Calculated properties

N vacancy decorated with 2 H atoms in the interfacial region of Al2O3 on GaN(0001), 0.9 Å into the GaN from interface 2, the N face, (000-1), of GaN against Al2O3 by r²SCAN (remark: one site in one model; not checked against measurements) -> passivation reaction energy (negative if exothermic) exchanging atoms with H2 molecules (Fermi level at mid-gap of GaN) -0.18 eV
diamond-cubic Ge in Fd-3m, C on Ge's site next to P on Ge's site, net spin 0 μB at charge +1 and 1 μB at charge 0 by DD-r2SCAN (remark: a lower electronic state was found; the pair isn't bound at some charges; such values missed their lab check) -> relaxation energy (charge +1, from the geometry of charge 0) 0.66 eV
Si–N bond-breaking step in the wet etching of SiCN (modeled by the Si(CH2SiH3)(OH)2-NHSiH3 cluster) by aqueous HO2⁻ with retention of the etchant's O–O bond, 3 further explicit waters, etchant at 1 mol/L, associative path by PBE0-D3(BJ)/SMD//B3LYP-D4 (remark: this method missed its lab check; ωB97M-V's Si-N barriers are far below those from measured etch rates) -> Gibbs energy barrier at 25 °C (largest rise from the reactants or any minimum reached first) 60.8 kJ/mol, log10 of the Eyring rate per bond in s⁻¹ (25 °C, 1 mol/L of etchant) 2.1
β-ZrF4(100) plus one ZrF4 formula unit, reaction Zr(OiPr)3* + F* → ZrF(OiPr)3(g) at the added Zr atom (originally bonded to 6 F), 1.54 nm² cell by HSE06-D3(BJ)//r2SCAN+rVV10 (remark: not checked against measurements) -> desorption energy of the etch product 2.42 eV
a-InGaZnO4 with 6.9 surface OH sites per nm², band of the O-H stretch of hydrogen-bonded OH bonded to Ga and In (the lower in wavenumber of 2 such; one mode per cell) at the reacting site before the step O-H* + O-WF5* → (O)2WF4* + HF (earlier: WF6 binds at O-H and loses F as HF), 1.2 nm² cell by r2SCAN+rVV10 (remark: not checked against measurements; one small patch, and a learned potential made the glass) -> infrared intensity (per cell, field normal to the surface) 15 km/mol
rock-salt magnesium monoxide, Tc(Mg), net spin 1 μB at charge 0 and 0 μB at charge -1 by HSE (remark: such values missed their lab check) -> relaxation energy (charge 0, from the geometry of charge -1) 1.18 eV, Huang Rhys factor (charge 0, from the geometry of charge -1) 15, effective phonon energy (charge 0, along the 0/-1 configuration coordinate) 73 meV, relaxation energy (charge -1, from the geometry of charge 0) 1.20 eV, Huang Rhys factor (charge -1, from the geometry of charge 0) 16, effective phonon energy (charge -1, along the 0/-1 configuration coordinate) 72 meV
hydroxylated (001) surface of anatase TiO2 with 4.7 terminal OH groups per nm², N atom (in C9H24N3Ti; bonded to 2 C and Ti; one of 3 alike) of the adsorbed product of the step O-H* + Ti(NEtMe)4 → O-Ti(NEtMe)3* + HNEtMe, coverage 0.78 per nm² by r2SCAN ΔSCF on r2SCAN+rVV10 geometries (remark: not checked against measurements; the real surface's full reconstruction is left out; the product may have lower forms) -> core-level N 1s binding-energy shift (relative to N bonded to 2 C and Ti in gaseous Ti(NEtMe)4) 0.22 eV, initial-state part of the N 1s shift (relative to N bonded to 2 C and Ti in gaseous Ti(NEtMe)4) 1.06 eV, final-state (screening) part of the N 1s shift (relative to N bonded to 2 C and Ti in gaseous Ti(NEtMe)4) -0.84 eV
the reaction Ru(C6H6)(chd)* → Ru(C6H6)* + chd* on Ru(10-15) precovered with 5.9 NH per nm², 1.69 nm² cell, chd: 1,3-cyclohexadiene by rev-vdW-DF2 (remark: the barrier may be far too high, as the path may not begin at the reactant's lowest pose; the layer rearranges into a higher form than its reference, and a lower one may exist; the search may have missed a lower arrangement of the layer; DFT didn't follow the whole path) -> Ru-C distance in the transition state (breaking bond) 2.16 Å, magnitude of the transition state's imaginary frequency (rigid slab) 113 cm-1, net Bader charge on the adsorbate in the transition state -0.52 e, zero-point correction to the forward barrier -0.07 eV
In-Zn-O in the amorphous phase (In:Zn at. ratio 1:2), O atom (bonded to 1 In and 3 Zn; 2.51 Å from the defect) at interstitial H (charge -1; as H on metal; nearest metals Zn at 1.6 Å, Zn at 1.7 Å, In at 2.8 Å, Zn at 2.8 Å and Zn at 3.3 Å) by HSE06 on r2SCAN geometries (remark: such values missed their lab check; a learned potential made the glass; usually not the lowest form at this charge) -> quadrupole coupling C_Q of ¹⁷O -1.73 MHz
reaction Al(C2H5)(EtCp)* → Al(C2H5)* + (EtCp)* on Al/Ru-terminated RuAl(110) by harmonic transition-state theory on optB88-vdW//rev-vdW-DF2 (remark: the same calculation in rev-vdW-DF2 missed its lab check on barriers) -> log10 of the backward rate constant in s⁻¹ (300 °C, per site at unit coverages) 7.5
excess V atom in non-crystalline Hf41Si11N48, relaxed from the largest voids, mean over sites by r²SCAN (remark: this method missed its lab check; a learned potential made the glass; single hops understate the barrier to diffusion) -> barrier of the easiest single hop 1.26 eV, solution energy at the easiest hop's saddle (against bulk V) 1.62 eV
graphene with an adsorbed Zn_4 cluster, lowest form found, unreacted with the surface by rev-vdW-DF2 (remark: the same calculation in r2SCAN+rVV10 missed its lab check) -> binding energy per atom against isolated adatoms (positive if bound) 0.14 eV, energy to detach one atom as an isolated adatom 0.37 eV, energy per atom relative to the bulk metal 0.84 eV, binding energy per atom against free atoms (positive if bound) 0.27 eV, energy to split into adsorbed clusters of 2 and 2 atoms 0.50 eV
monoclinic (P21/c) ZrO2 with La on 12.5% of the cation sites and W on 6.25% of the cation sites, stress-free, one quasi-random Zr26La4W2O64 cell by HSE (remark: not checked against measurements; the monoclinic phase is strongly distorted) -> shortest edge of the pseudocubic cell 5.174 Å, middle edge of the pseudocubic cell 5.229 Å, longest edge of the pseudocubic cell 5.493 Å
amorphous In-Ga-Zn-O (In:Ga:Zn = 2:3:1), O atom (bonded to 3 In; 2.97 Å from the defect) at an O vacancy holding one H (charge -1; as H on metal; the missing O was bonded to 2 In, 1 Ga and 1 Zn; nearest metals In at 1.7 Å, Zn at 2.2 Å, Ga at 2.3 Å, In at 3.1 Å and Ga at 3.4 Å) by r²SCAN (remark: not checked against measurements; a learned potential made the glass; it may ionize in a larger cell; metals trap two of the electrons, and in HSE06 such forms are almost never as stable as charge +1; without the cell's charged background, about 0.2 eV higher per unit of positive charge; with the core hole its sign may differ) -> initial-state O 1s binding-energy shift (relative to its element's mean in the defect-free film) -0.43 eV, initial-state O 1s binding-energy shift (relative to the same atom without the defect) 0.01 eV
the gas-phase abstraction Al(C2H5)3 + F → Al(CH3CH)(C2H5)2 + HF by ωB97M-V//ωB97X-D3(BJ) -> reaction enthalpy at 298 K -174.7 kJ/mol, Gibbs energy of reaction at 100 °C and 1 bar -184.2 kJ/mol, Gibbs energy of reaction at 200 °C and 1 bar -187.0 kJ/mol, Gibbs energy of reaction at 300 °C and 1 bar -189.9 kJ/mol, Gibbs energy of reaction at 400 °C and 1 bar -192.7 kJ/mol
reactant complex of the gas-phase ligand exchange MoO2F2 + Al(N(CH3)2)3 → MoO2(N(CH3)2)F + Al(N(CH3)2)2F, singlet by PW6B95-D3(BJ)//ωB97X-D3(BJ) (remark: not checked against measurements) -> enthalpy at 298 K relative to the separated reactants -156.7 kJ/mol
a bilayer of HfSSe (Se-Hf-S from the bottom) on SnS2 in AbC AcB stacking, sites lettered from the bottom, anions in capitals, strained to a common lattice by HSE06 on r2SCAN+rVV10 geometries (remark: not checked against measurements) -> calculated band gap 1.33 eV
Si–N bond cleavage in Si(NH2)3-N(SiH3)2 (a silicon nitride cluster model) by OH⁻ with N(CH3)4⁺ in aqueous solution, 3 further explicit waters, etchant at 1 mol/L, its parts already together, associative path by r2SCAN-D4/SMD//B3LYP-D4 (remark: this method missed its lab check; ωB97M-V's Si-N barriers are far below those from measured etch rates) -> log10 of the Eyring rate per bond in s⁻¹ (25 °C, 1 mol/L of preassociated etchant) 3.6
reaction Co(CO)4* → Co(CO)3* + CO* on Co/Si-terminated CoSi(100) precovered with 3.4 CO per nm², 1.17 nm² cell by harmonic transition-state theory on RPBE//rev-vdW-DF2 (remark: it may split as it lands; only an estimate, as no saddle converged; may be too fast, as any rise to the separated fragments isn't counted) -> log10 of the forward rate constant in s⁻¹ (200 °C) 13.0, log10 of the forward rate constant in s⁻¹ (300 °C) 13.1, log10 of the forward rate constant in s⁻¹ (400 °C) 13.1
Al2O3 on 4H-SiC(0001), O atom (bonded to 1 C at 1.44 Å and 1 Al at 1.74 Å with an angle of 139°; 2.5 Å from the defect's centre; 0.5 Å into the amorphous Al2O3 from the interface at the C face (000-1) of 4H-SiC) at an O vacancy (charge -2; 1.8 Å into the amorphous Al2O3 from the interface at the C face (000-1) of 4H-SiC) in a stack by r2SCAN ΔSCF on HSE06 geometries (remark: atoms' shifts narrowly missed their lab check; one small model of the interface) -> core-level O 1s binding-energy shift (relative to the mean line inside the amorphous Al2O3 without the defect) -1.29 eV
beta-Ga2O3 in C2/m, S on O's site next to a vacancy of O, on the O site with 3 Ga neighbours at a mean 1.91 Å and the O site with 3 Ga neighbours at a mean 1.87 Å, net spin 1 μB at charge +1 and 0 μB at charge 0, in a metastable form at charge +1 by r2SCAN + one-dimensional multiphonon theory with HSE06 coupling (remark: one charge is never the lowest (negative U); other routes probably dominate; such values missed their lab check badly, and real capture can be far faster) -> direct multiphonon capture cross-section at 300 K (electron capture at charge +1) 3.2e-14 cm²
AlCl3(ad) → AlCl2(ad) + Cl(ad) on Al/Ir-terminated IrAl(110) precovered with 15.6 × 10¹⁴ Ir atoms/cm², 1.02 nm² cell by harmonic transition-state theory on rev-vdW-DF2 (remark: this method missed its lab check on clean surfaces' barriers; may be too fast, as any rise to the separated fragments isn't counted) -> log10 of the reaction probability per collision from the gas (300 °C) 0.0
Ga-Zn-O in the amorphous phase (Ga:Zn at. ratio 1:5), O atom (bonded to 2 Ga and 1 Zn; 2.96 Å from the defect) at an O vacancy with one H 2.8 Å away (charge -1; as H on metal; the missing O was bonded to 1 Ga and 2 Zn; the metals nearest to the vacant site are Zn at 1.5 Å, Ga at 1.6 Å, Zn at 1.9 Å, Zn at 3.2 Å and Zn at 3.5 Å) by r²SCAN (remark: not checked against measurements; a learned potential made the glass; metals trap two of the electrons, and in HSE06 such forms are almost never as stable as charge +1; without the cell's charged background, about 0.2 eV higher per unit of positive charge; with the core hole its sign may differ) -> initial-state O 1s binding-energy shift (relative to its element's mean in the defect-free film) 0.17 eV, initial-state O 1s binding-energy shift (relative to the same atom without the defect) 0.04 eV
vacancy-compensated Lu-doped Pca2₁ HfO2, Lu on 6.25% of cation sites and vacancies on 1.56% of O sites, (111) film at 0% biaxial strain, one quasi-random Hf30Lu2O63 cell by GGA-PBEsol (remark: not checked against measurements) -> mean static permittivity (at fixed strain) 22.1, static permittivity normal to the film (at fixed strain) 21.8, mean optical permittivity 5.07, static permittivity along the long axis a (at fixed strain) 19.7, static permittivity along b (at fixed strain) 23.9, static permittivity along the polar axis c (at fixed strain) 22.6
α-cristobalite SiO2(101) with 4.9 single silanols per nm², surface O atom (bonded to H and Si, and to Fe of the adsorbate; level with the adsorbate-free surface's top heavy atom) beside the adsorbed product of the step O-Fe(C5H5)* + O3 → O-Fe(C5H5O3)* (earlier: FeCp2 binds at O-H and loses Cp as CpH), coverage 0.61 per nm² by PBEsol ΔSCF on r2SCAN+rVV10 geometries (remark: its lab check passed, but had no case like this; the product may have lower forms; less sure, as electrons probably drifted into a level that the hole pulls down) -> core-level O 1s binding energy (from the vacuum level of the adsorbate-free surface, calibrated to one measured line) 539.26 eV, core-level O 1s binding-energy shift (relative to the substrate's own line) 1.32 eV
amorphous In-Ga oxide (In:Ga = 1:1), O atom (bonded to 2 In and 1 Ga; to 3 In and 1 Ga without the defect; 3.07 Å from the defect) at an O vacancy (charge +2; the missing O was bonded to 3 In and 1 Ga; nearest metals In at 2.0 Å, In at 2.1 Å, Ga at 2.3 Å, In at 2.5 Å and Ga at 3.3 Å) by LAK on r2SCAN geometries (remark: such values missed their lab check; a learned potential made the glass) -> quadrupole coupling C_Q of ¹⁷O 4.85 MHz
Rh(acac)(cod) adsorbed on Rh(100), acac: acetylacetonate, cod: 1,5-cyclooctadiene by r2SCAN+rVV10//rev-vdW-DF2 (remark: the same calculation in rev-vdW-DF2 missed its lab check on binding energies; some starts fell apart, so it may be short-lived) -> harmonic free energy of adsorption at 10 Pa (200 °C) -2.55 eV, harmonic free energy of adsorption at 10 Pa (300 °C) -2.22 eV, harmonic free energy of adsorption at 10 Pa (400 °C) -1.91 eV
Si dangling bond (backed by two O and one Si) with P in place of the Si near the interface of SiO2 on Si(111), 1.4 Å into the amorphous SiO2 from interface 1 by TASK (remark: one site in one model; shallow levels aren't counted) -> stable charge across the gap of Si 0.00 e
gaseous Mg(OH)(acac), name: (acetylacetonato)(hydroxo)magnesium by ωB97M-V//ωB97X-D3(BJ) -> change in the cation's energy on relaxing from the neutral's geometry -0.39 eV
Ga-Zn-O in the amorphous phase (Ga:Zn at. ratio 5:1), Ga atom (bonded to 4 O; to 5 O without the defect; 2.26 Å from the defect) at an O vacancy holding two H (charge +2; as one H on metal and a hydroxyl; the missing O was bonded to 3 Ga; nearest metals Ga at 1.6 Å, Ga at 2.6 Å, Ga at 3.0 Å, Ga at 3.3 Å and Ga at 3.3 Å) by r²SCAN (remark: not checked against measurements; a learned potential made the glass; without the cell's charged background, about 0.2 eV higher per unit of positive charge; with the core hole its sign may differ) -> initial-state Ga 1s binding-energy shift (relative to its element's mean in the defect-free film) 0.52 eV, initial-state Ga 1s binding-energy shift (relative to the same atom without the defect) 0.48 eV
gas-phase dissociative electron attachment e⁻ + Mg(EtCp)(OH) → Mg(EtCp) + OH⁻ by r2SCAN-D4//ωB97X-D3(BJ) (remark: not checked against measurements) -> thermochemical threshold energy at 0 K 2.88 eV
In-Ga-O in the amorphous phase (In:Ga at. ratio 2:1), O atom (bonded to 3 In and 1 Ga; 2.91 Å from the defect) at an O vacancy holding one H (charge -1; as H on metal; the missing O was bonded to 2 In and 1 Ga; nearest metals Ga at 1.5 Å, In at 2.0 Å, In at 2.6 Å, In at 3.2 Å and Ga at 3.2 Å) by HSE06 on r2SCAN geometries (remark: such values missed their lab check; a learned potential made the glass; it may ionize in a larger cell; metals trap two of the electrons, and in HSE06 such forms are almost never as stable as charge +1) -> quadrupole coupling C_Q of ¹⁷O 2.35 MHz